chalcopyrite BeGeAs₂
functional: a fit to the RPA's screening (on r²SCAN's bands)
range-separation parameter: 1.23 Å⁻¹

pyrochlore potassium tantalate
functional: a fit to the RPA's screening (on r²SCAN's bands)
range-separation parameter: 1.33 Å⁻¹

WTeO₆ in R-3, No. 148
functional: a fit to the RPA's screening (on r²SCAN's bands)
range-separation parameter: 1.39 Å⁻¹